First-principles data

With DFT (PBE), we obtain for Sc2O2Se (I4/mmm, tetragonal) (at a pressure of 15 GPa) an electron band mass of 3.78 m_0.

With mBJ, we obtain for TaPb2FeO6 (C2/m, monoclinic) (remark: doubtful) an electron band mass of 1.28 m_0.

Calculations on ordered Sn0.5Ge0.5Se2 (I-4, tetragonal) (biaxially strained by -0.75% in the (001) plane) with DFT (PBE) yield an electron band mass of 0.27 m_0.

Calculations on GaPO4 (I-4, tetragonal) with r2SCAN meta-GGA yield an electron band mass of 0.55 m_0.